DFT results

PBEsol on HSE06 geometries run on Si, Ti at an interstitial site, charge +2, spin 1, about C3v symmetry, nucleus: Si with 4 Si at 2.36 to 2.47 Å and 1 Ti at 2.74 Å, 2.74 Å from the atom with the most spin, mean of 3 alike (remark: the isotropic part lacks core polarization) finished: isotropic ²⁹Si hyperfine coupling a = 2.27 MHz, axial ²⁹Si hyperfine coupling b (A∥ = a + 2b) = -2.00 MHz